Computed values

Formula  System  Functional  Remark  Result
Zr-substituted perovskite SrTiO3 (1 Zr on Ti sites per 4 formula units)  P1 phase, (001) film, biaxial strain of 0%  LDA  not checked against measurements; for one orientation of the dopants; its symmetry isn't settled  calculated energy band gap 2.2 eV
α-cristobalite SiO2(101) with 4.9 single silanols per nm²  surface O atom (bonded to Si; accepting an H bond from N, accepting 2 H bonds from O; 0.1 Å below the adsorbate-free surface's top heavy atom) beside reacted HNEtMe (turned into C3H10N (with H from the slab, with no bond to the surface)), coverage 0.61 per nm²  PBEsol ΔSCF on r2SCAN+rVV10 geometries  its lab check passed, but had no case like this; other products may be lower  O 1s core-electron binding energy (CEBE) from the adsorbate-free substrate's vacuum level on a scale anchored to one measured line 535.93 eV; ΔE_B(O 1s) relative to the substrate line -2.01 eV
hydroxyl-covered monoclinic HfO2(-111) with OH densities of 2.3 nm⁻² (terminal) and 2.3 nm⁻² (bridging)  C atom (in C3H7Cl2Si; bonded to 2 H and 2 C) of reacted Si(nPr)Cl3 (split into C3H7Cl2Si (on Hf and O) and Cl (on Hf)), adsorbed at an areal density of 0.76/nm²  HSE06 ΔSCF on r2SCAN+rVV10 geometries  its lab check passed, but had no case like this; other products may be lower  C 1s core-electron binding energy (CEBE) from the adsorbate-free substrate's vacuum level on a scale anchored to one measured line 289.56 eV
*CH3 → *CH2 + *H over Ir(111)  -  rev-vdW-DF2  -  C-H separation at the saddle point for the dissociating bond 1.51 Å; magnitude of the TS imaginary frequency with the slab atoms held fixed 729 1/cm; Q_ads^TS (Bader, net) -0.11 e; E_ZPE(TS) − E_ZPE(IS) -0.11 eV
a-InGaZnO4 (cooling rate 270 K/ps)  Zn atom (neighbours O at 1.86, 1.94, 2.08 and 2.11 Å; nearest metal In at 3.02 Å; 2.69 Å from the defect) at an O vacancy (charge +2; the missing O was bonded to 1 In, 1 Ga and 1 Zn; nearest metals In at 2.6 Å, Zn at 2.7 Å, Zn at 2.8 Å, Ga at 2.9 Å and In at 3.1 Å)  r2SCAN  not checked against measurements; a learned potential made the glass; includes a lasting rearrangement of the glass; without the cell's charged background, about 0.2 eV higher per unit of positive charge; with the core hole its sign may differ  Zn 1s BE shift (initial state only) vs. mean Zn BE of the defect-free film 0.76 eV; Zn 1s binding energy shift without final-state effects, relative to the same atom in the absence of the defect 0.89 eV
bare α-Al2O3(0001)  Cl atom (in CH3Cl2Si; bonded to Si, and to Al of the surface) of reacted SiMeCl3 (split into CH3Cl2Si (on Al and O) and Cl (on Al)), coverage 0.73 per nm²  HSE06 ΔSCF on r2SCAN+rVV10 geometries  its lab check passed, but had no case like this; other products may be lower  Cl 2p3/2 core-electron binding energy (CEBE) from the adsorbate-free substrate's vacuum level on a scale anchored to one measured line 205.59 eV
reaction Rh(C2H4)2(acac)(g) + 3/4 CH3OH(g) → Rh(s) + 2 C2H4(g) + 3/2 C2H2(g) + 11/4 CO(g) + 7/2 H2(g)  acac: acetylacetonate  r2SCAN+rVV10//rev-vdW-DF2  this method missed its lab check, putting depositions too far uphill  ΔE_rxn (electronic) 8.94 eV; Gibbs free energy of reaction at 200 °C and 1 bar partial pressure of each gas 2.29 eV; Gibbs free energy of reaction at 300 °C and 1 bar partial pressure of each gas 1.15 eV; Gibbs free energy of reaction at 400 °C and 1 bar partial pressure of each gas 0.00 eV
SiCl2 + I⁺ dissociation channel of isolated SiCl2I⁺  -  ωB97M-V//ωB97X-D3(BJ)  not checked against measurements  ΔE of dissociation at 0 K 3.97 eV
amorphous Si3N4 with 4.3 NH2 and 4.3 NH per nm²  tetrakis(dimethylamido)hafnium adsorbed, 1.16 nm² cell  transition-state theory on HSE06-D3(BJ)//r2SCAN+rVV10  not checked against measurements; one patch of a glass that a learned potential made; the adsorbed molecule has a nearly broken bond; the slab has a lower form  Arrhenius activation energy of molecular desorption at 250 °C 1.19 eV; log10 of the rate coefficient for molecular desorption in s⁻¹ at 150 °C 9.3; log10 of the rate coefficient for molecular desorption in s⁻¹ at 250 °C 12.1
SiCl4/Cu(111), clean surface  non-dissociative adsorption, θ = 1.14 nm⁻²  rev-vdW-DF2  the same calculation in r2SCAN+rVV10 missed its lab check; at best metastable, as a reacted form is lower in r2SCAN+rVV10  E_slab+ads − E_slab − E_ads,free -0.38 eV
isolated neutral Be–As atom pair  lowest state found, referenced to the free atoms  scalar-relativistic MP2  not checked against measurements  E_int at R = 0.1 Å 9244.6 eV; E_int at R = 0.125 Å 6417.4 eV; E_int at R = 0.15 Å 4645.4 eV; E_int at R = 0.2 Å 2640.5 eV; E_int at R = 0.25 Å 1637.9 eV; E_int at R = 0.3 Å 1093.9 eV
aqueous conversion of [Ce(HPO4)(H2O)8]⁺ (tricapped trigonal prismatic, doublet, ligand bound by 1 phosphoryl O, protonated at phosphoryl O) to [Ce(HPO4)(H2O)7]⁺ (dodecahedral, doublet, ligand bound by 1 phosphoryl O, protonated at phosphoryl O)  balanced by liquid water; ligand, in any protonation state: phosphate  ωB97M-V/SMD//B3LYP-D4 with no outer waters  not checked against measurements  standard ΔG at 25 °C -1.5 kJ mol⁻¹
H at a subsurface interstitial site of Pd(111)  1.7 hydrogen atoms per nm², in the most stable of the sites lying up to 2.15 Å under the surface  rev-vdW-DF2  -  height of H relative to the top atomic plane of the clean surface -0.58 Å; minimum H–Pd interatomic distance 1.77 Å; Bader charge of the hydrogen atom -0.02 e
c-boron nitride  H interstitial defect, lowest-energy configuration for each charge state  HSE06  a charge isn't stable at this strain; not checked against measurements  CTL (0/-1) referenced to the valence band edge, cell volume changed hydrostatically by -1.5% 3.935 eV; charge transition level ε(0/-1) relative to the VBM at -2% biaxial strain in the (001) plane, most favorable defect orientation 3.815 eV
dissociative electron attachment to gas-phase Si(NCO)3 forming NCO⁻ and Si(NCO)2  -  r2SCAN-D4//ωB97X-D3(BJ)  not checked against measurements  0 K thermochemical threshold energy 0.11 eV
gas-phase dissociative ionization e⁻ + ZrF3(NMe2) → ZrF3⁺ + NMe2 + 2 e⁻  -  r2SCAN-D4//ωB97X-D3(BJ)  not checked against measurements  0 K thermochemical threshold energy 11.53 eV